{"formula": "Ga2 Ge1 Te4", "sg": "I-4m2", "case": "in the GeSc2Te4 lattice", "xc": "hybrid DFT (HSE06)", "calculated band gap [eV]": 0.00}
{"formula": "Lu1 O7 Sc1 Si2", "sg": "C2", "case": "under +5.4% shear between [010] and [001]", "xc": "WC", "calculated band gap [eV]": 4.68}
{"formula": "Cd2 Cl6 Zn1", "sg": "P-3m1", "xc": "PBE+D3(BJ)", "calculated band gap [eV]": 3.58}
{"formula": "O4 Ta1 Ti1", "sg": "Cmmm", "xc": "HSE03", "calculated band gap [eV]": 0.00}